YPSe2S2 (space group P-1, #2); HSE06 hybrid DFT; calculated energy gap: 2.36 eV
Y3Ir2Ge3 (space group Cmcm); r2SCAN meta-GGA; number of electrons in occupied 4d states per Y atom: 2.0; centre of gravity of the occupied Y 4d states with respect to the Fermi energy: -2.57 eV; number of electrons in occupied 5d states per Ir atom: 8.1; centre of gravity of the occupied Ir 5d states with respect to the Fermi energy: -2.80 eV; number of electrons in occupied 4s states per Ge atom: 1.4; centre of gravity of the occupied Ge 4s states with respect to the Fermi energy: -9.07 eV